Simulation summary

HSE06 ΔSCF on r2SCAN geometries run on amorphous indium-gallium oxide (1:1 In:Ga), Ga atom (with a share of the trapped electrons; neighbours O at 1.88, 1.90 and 1.94 Å; nearest metal In at 2.86 Å; 1.31 Å from the defect) at an O vacancy (charge 0; the missing O was bonded to 2 In and 2 Ga; nearest metals Ga at 1.3 Å, In at 1.9 Å, In at 2.2 Å, Ga at 2.6 Å and Ga at 3.6 Å) (remark: not checked against measurements; a learned potential made the glass) finished: Ga 2p core-level binding energy shift relative to the Ga average in the defect-free film = -0.97 eV
PBEsol ΔSCF on HSE06 geometries run on amorphous Al2O3/amorphous InGa3Zn2O8 heterostructure, Ga atom (bonded to 4 O at 1.92 to 2.09 Å and 1 Zn at 2.56 Å; 1.6 Å from the defect's centre; 5.4 Å into the amorphous InGa3Zn2O8 from the interface) at an O vacancy (charge 0; 6.5 Å into the amorphous InGa3Zn2O8 from the interface) in a stack (remark: atoms' shifts narrowly missed their lab check; one small model of the interface) finished: Ga 2p CLS vs. the same atom with the defect absent = -0.37 eV, initial-state contribution to the Ga 2p core-level shift relative to the same atom without the defect = 0.30 eV, final-state term of ΔEB(Ga 2p) relative to the same atom in the defect-free model = -0.67 eV
HSE06 ΔSCF on r2SCAN geometries run on amorphous gallium-zinc oxide (5:1 Ga:Zn), Ga atom (with a share of the trapped electrons; neighbours O at 1.90, 1.91 and 1.91 Å; nearest metal Ga at 2.47 Å; 1.51 Å from the defect) at an O vacancy with one H 2.8 Å away (charge -1; as H on metal; the missing O was bonded to 3 Ga; the metals nearest to the vacant site are Ga at 1.5 Å, Ga at 1.6 Å, Ga at 2.3 Å, Ga at 2.9 Å and Ga at 3.1 Å) (remark: not checked against measurements; a learned potential made the glass; metals trap two of the electrons; without the cell's charged background, about 0.2 eV higher per unit of positive charge) finished: Ga 2p core-level binding energy shift relative to the Ga average in the defect-free film = -0.77 eV
r2SCAN ΔSCF run on GaN (gallium nitride), Ti_i, charge +4, atom: Ga with 4 N at 1.83 to 2.25 Å, 1 Ti at 2.58 Å and 1 Ga at 2.64 Å, 2.6 Å from the defect (remark: such values missed their lab check, which had only other elements) finished: Ga 2p core-level shift (CLS) referenced to the ideal bulk crystal = 2.35 eV, initial-state contribution to the Ga 2p core-level shift relative to the perfect crystal = 2.51 eV, ΔEB(Ga 2p) due to final-state effects (vs. the pristine host) = -0.16 eV